DFT results

| Formula | Space group | Case | Theory | Remark | Maximum spin magnetic moment on a single atom [Bohr magnetons] |
|---|---|---|---|---|---|
| scheelite-type UGeO4 (001) | - | 11.0 Å thick layer | PBEsol | - | 2.040 |
| Cs2OsCl5Br (100) | I4mm, no. 107 | 3.6 Å thick layer | HSE06 | - | 1.427 |
| antiperovskite Rb3AuO | Pm-3m, no. 221 | neutral H interstitial, calculated in a cell of 40 atoms | PBEsol | - | 0.089 |
| Li2ReO3 | R-3c, no. 167 | neutral antisite Li on the Re sublattice, calculated in a cell of 48 atoms | HSE12 | - | 1.751 |
| BaCaMnCoO5 | I4/mmm, no. 139 | - | HSE06 | - | 3.494 |
| Ba2IrMnO6 | Fm-3m | - | PBEsol | - | 2.684 |
| RbCrS2O8 | P-3, no. 147 | - | LDA | - | 2.956 |
| K4Re2OCl10 | Fmmm, no. 69 | W incorporated on the Re sublattice, site fraction 1/4 | PBEsol | not the ground state; doubtful: differences from other cells or methods may come from unequal k-meshes, smearings or other settings | 0.992 |